{"compound": "Co₄FeGe", "space_group": "#12", "system": "(100)-oriented surface, 14.9 Å film", "method": "HSE06", "remark": "doubtful: it includes the strain energy of another functional's geometry", "specific surface energy [J/m²]": 1.8}
{"compound": "Al₄NiPtRu₂", "space_group": "#166", "system": "(112̄0)-oriented surface, 10.5 Å film", "method": "r2SCAN+rVV10", "specific surface energy [J/m²]": 2.2}
{"compound": "Ti₃B₄", "space_group": "#71", "system": "(100)-oriented surface, 6.0 Å film", "method": "PBEsol", "specific surface energy [J/m²]": 3.8}
{"compound": "IrSiTe", "space_group": "#14", "system": "(010)-oriented surface, 12.5 Å film", "method": "r2SCAN", "specific surface energy [J/m²]": 1.4}
{"compound": "Ta4FeCo", "space_group": "I422", "system": "(100) surface, 12.1 Å film", "method": "r2SCAN", "specific surface energy [J/m²]": 3.1}
{"compound": "Pd3Cu7", "space_group": "C2/m", "system": "(100) surface, 19.3 Å film", "method": "PBEsol", "specific surface energy [J/m²]": 1.9}
{"compound": "ZnIr₆Ti₅", "space_group": "#71", "system": "(001)-oriented surface, 18.5 Å film", "method": "optPBE-vdW", "remark": "doubtful: it includes the strain energy of another functional's geometry", "specific surface energy [J/m²]": 2.4}
{"compound": "Y₂GeSb", "space_group": "#63", "system": "(001)-oriented surface, 6.1 Å film", "method": "SG4", "remark": "doubtful: it includes the strain energy of another functional's geometry", "specific surface energy [J/m²]": 1.2}